DFT results

With hybrid DFT (HSE06), we obtain for a Hf₄ZnAlN₂(112̄0) slab (P6̄m2, No. 187) (film thickness 6.4 Å) a calculated band gap of 0.0 eV.
Calculations on Cs substituting for Ba (4-fold site) in palmierite-type Ba3Nb2O8 (R-3m) (1 in 6) with DFT (LDA) (remark: doubtful: it includes the strain energy of another functional's geometry) yield a ΔE_sub of 5.4 eV.
Calculations on a neutral Se-site vacancy (VSe) (next to 3 Mo) in NbMoS₂Se₂ (Imm2, No. 44) (calculated in a cell of 24 atoms) with HSEsol yield a DOS within ~0.4 eV of EF of 0.305 states/eV per atom.
Calculations on Ca4Al3GaAs4O4 (Cm) with DFT (r2SCAN) yield a me* of 0.32 m₀.
With hybrid DFT (HSE06), we obtain for the (11-20) surface of Sn2AsTe (R3m) (6.1 Å film) a vacuum work function of 4.7 eV.
With DFT (LDA), we obtain for Sn₄CdHgSe₂Te₄ (C2, No. 5) (remark: doubtful: it includes the strain energy of another functional's geometry) an E_form of -0.2 eV per atom.
Calculations on P at the Se position (PSe) (site 3 of 3) in Cd₂Hg₃Se₃Te₂ (Cm, No. 8) (sublattice concentration 1/9) with PBEsol+D3(BJ) yield a calculated highest occupied to lowest unoccupied eigenvalue gap of 0.000 eV.
Calculations on Ti substituting for Cd in CdSiP2 (I-42d) (1 in 10) with PBEsol+DMFT yield a largest long-lived d-shell local moment in the paramagnetic state of 1.835 Bohr magnetons and a largest instantaneous d-electron local moment of 2.125 Bohr magnetons.